Calculated properties

Compound; System; Functional; Remark; Result
F on O's site in a stack of monoclinic HfO2(010) between TiN(001) electrodes; 7.3 Å from the electrode's outer plane at interface 1, in the monoclinic HfO2, at a site bonded to 3 Hf, 9.4×10¹³ per cm²; r2SCAN; "one site in one model; not checked against measurements"; defect formation energy at the electrode Fermi level, referenced to F2 and O2 molecules 0.59 eV
gas-phase dissociation ZnCl2(SMe2) → ZnCl(SMe2) + Cl; -; ωB97M-V//ωB97X-D3(BJ); not checked against measurements; bond strength (BDE, 0 K) 4.60 eV
a single Mo adatom on bare ZrN(100); -; transition-state theory on RPBE; "the same calculation in r2SCAN+rVV10 missed its lab check on barriers; the program warned about an electronic state; the prefactor is assumed, and may be tenfold off"; "Γ_hop per path in the easiest direction at 25 °C 3e-10 s⁻¹; Γ_hop per path in the easiest direction at 100 °C 1.2e-05 s⁻¹; Γ_hop per path in the easiest direction at 250 °C 2.1 s⁻¹; Γ_hop per path in the easiest direction at 400 °C 1800 s⁻¹"
clean molybdenum (110) surface; "reaction Mo(NtBu)2(NMe2)2 → C12H29MoN4* + H* (by C-H scission; Mo(NtBu)2(NMe2)2 = bis(tert-butylimido)bis(dimethylamido)molybdenum), 1.54 nm² periodic slab, gas held at 10 Pa"; transition-state theory on rev-vdW-DF2//r2SCAN+rVV10; "this method missed its lab check on sticking probabilities; a lower path may exist; with estimated vibrations"; "activation energy for reaction out of the adsorbed state from the Arrhenius equation at 250 °C 0.70 eV; log10 k_fwd (k_fwd in s⁻¹, adsorbed reactant) at 250 °C 7.0; lg(k_rev/s⁻¹), T = 250 °C -1.9; lg of the reactive collision probability at the surface at 250 °C 0.0"